Compound & System & Theory & Remark & Added area-specific resistance vs. the undoped boundary [fΩ m²] & ASR (area-specific resistance) [fΩ m²] & Mean probability of electron backscattering at the interface [%] & Landauer–Büttiker conductance per unit area [×10¹⁵ S/m²] \\
\hline
F at the Σ3 (111)[1-10] symmetric tilt grain boundary in bcc Mo & interstitial, 2.91 solute atoms per nm² & LAK + Landauer transport & the same calculation in r2SCAN missed its lab check on pure metals' clean boundaries; may not be converged & 0.095 & 0.902 & 51.2 & 0.5675 \\